Calculated properties

With DFT (LDA), we obtain for Zr2InN in R3m (remark: doubtful: it includes the strain energy of another functional's geometry) a formation energy from the elements of -1.3 eV atom⁻¹.
Calculations on Ba2ZrSnO6 in Fm-3m with SCAN+rVV10 yield a formation energy from the elements of -3.2 eV atom⁻¹.
Calculations on ordered Cu2ZnSi0.5Ge0.5Se2.5S1.5 in P1 with hybrid DFT (HSE06) yield a formation energy from the elements of -0.6 eV atom⁻¹.
Calculations on MnIrPtAu in Pmmm with AM05 (remark: doubtful: it includes the strain energy of another functional's geometry) yield a formation energy from the elements of 0.0 eV atom⁻¹.
Calculations on NbMoN in P4/nmm with r2SCAN+SOC yield a formation energy from the elements of -0.9 eV atom⁻¹.
With DFT (r2SCAN), we obtain for Sc5InN6 in P2/m a formation energy from the elements of -1.8 eV atom⁻¹.
With PET-OMat-S (machine-learned potential), we obtain for palladosilicide (Pd2Si) a formation energy from the elements of -0.7 eV atom⁻¹. In experiments on it, the formation enthalpy is -240.2 kJ/mol, or -0.8297 eV/atom.
Calculations on Al4N3P in Pm with LAK (remark: doubtful: it includes the strain energy of another functional's geometry) yield a formation energy from the elements of -1.1 eV atom⁻¹.